DFT results

According to PET-OMat-S (machine-learned potential), MnFe intermetallic (P4/mmm, tetragonal) has an energy relative to the CuPt-type phase of -37.49 meV atom⁻¹.